DFT results

compound  space group  system  theory  result
InP  F-43m  ordered alloy with Ge substituting for 1 of 8 In atoms, neutral In7GeP8 cell of symmetry F-43m, in tension along [111], other stresses relaxed  PBEsol  true stress at 1% elongation 0.80 GPa; true stress at 2.5% elongation 2.05 GPa; true stress at 5% elongation 4.20 GPa; true stress at 7.5% elongation 6.33 GPa; true stress at 10% elongation 8.28 GPa; true stress at 12.5% elongation 9.90 GPa
MoS2  P6_3/mmc  2H polytype, in tension along [0001], other stresses relaxed  r2SCAN+rVV10  true stress at 1% elongation 0.46 GPa; true stress at 2.5% elongation 0.95 GPa; true stress at 5% elongation 1.50 GPa; true stress at 7.5% elongation 1.72 GPa; true stress at 8.8% elongation 1.80 GPa; true stress at 10% elongation 1.79 GPa
Co  P6_3/mmc  under a constant hydrostatic tension of 2 GPa, in tension along [0001], other stresses relaxed, stress and strain counted from the hydrostatic state  r2SCAN  true stress at 1% elongation 3.07 GPa; true stress at 2.5% elongation 7.60 GPa; true stress at 5% elongation 14.2 GPa; true stress at 7.5% elongation 19.5 GPa; true stress at 10% elongation 23.6 GPa